Computed values

With r2SCAN meta-GGA, we obtain for orthorhombic Na5WO4N (Cmc2_1) a conduction-band effective mass of 2.20 m_0.